When O incorporated on the H sublattice (site 1 of 3) in FrRb4H5 (space group Immm, #71) (sublattice concentration 1/15) is calculated with DFT-PBEsol, the substitution energy E_sub is -1.2 eV.
We ran PBEsol+DMFT on CoPtNi2Al4(110) (space group P4mm, #99) (slab thickness = 4.1 Å) and found that its largest local d moment surviving at long times in the paramagnet is 1.214 μ_B, its max. d-shell μ_inst is 1.655 μ_B and its m*/m_band is 2.643.
When the (0001) surface of Mn2Ga2Si (space group P-3m1) (10.0 Å film) is calculated with DFT (r2SCAN), the work function Φ is 4.4 eV.
When ScZr2Bi(001) (space group Cmcm, #63) (slab thickness = 8.5 Å) is calculated with r2SCAN+SOC (remark: doubtful: it includes the strain energy of another functional's geometry), the surface energy γ is 1.4 J m⁻².
When LiBa2Fe2N3 (space group C2/c, #15) is calculated with DFT (r2SCAN), the density of states within about 0.4 eV of the Fermi energy is 0.152 states/eV per atom and the maximum spin magnetic moment on a single atom is 2.487 μ_B.
We ran DFT-PBEsol on a slab model of the (110) surface of RbK4F5 (~11 Å slab cut parallel to the {321} planes of the cubic parent structure) and found that its lattice parameter a is 6.576 angstrom, its lattice constant b is 8.495 angstrom, its avg. NN distance rNN is 2.519 angstrom and its vertical height h between the lowest and highest atoms is 9.735 angstrom.
We ran BEEF-vdW on an ultrathin sheet of nickel monoselenide (NiSe) (space group P-3m1, #164) (4-layer slab) and found that its calculated band-gap energy is 0.0 eV.
We ran DFT (LDA) on RbK7H2Cl2Br4 (space group Cm, #8) (remark: doubtful: it includes the strain energy of another functional's geometry) and found that its K4HClBr2–Rb4HClBr2 mixing energy (P2/m endmembers as reference) is 3.507 meV per atom.